Simulation summary

r2SCAN+rVV10 run on a bilayer of α-In2Se3 (fourfold side down) on α-In2Se3 (fourfold side up) with its upper layer shifted 5/12 of the cell's long diagonal from AcBbA AbBcA stacking, under a vertical pressure of 0.5 GPa, sites lettered from the bottom, anions in capitals, AcBbA BcCaB is at 1/3 (remark: not checked against measurements; a layer's own planes slip at some shifts, so it may keep its form only by symmetry) finished: energy (enthalpy) relative to AcBbA BcCaB stacking = 12.24 meV per unit cell, distance from the top atomic plane of the lower layer to the bottom atomic plane of the upper layer = 3.079 Å, electrostatic potential jump from the vacuum below to the vacuum above = -1.1 mV